At the EAM (force field) level, Co3Pt7 (C2/m) shows a mean atomic volume of 13.7 Å³/atom.
At the PBEsol level, Au9MnTa2 (P4/mmm) shows a mean atomic volume of 17.1 Å³/atom.
According to rVV10, C10H10Br4N2Pt (C2/m) has a mean atomic volume of 12.7 Å³/atom.
According to r²SCAN, NiPd3 (Cmmm) has a mean atomic volume of 14.1 Å³/atom.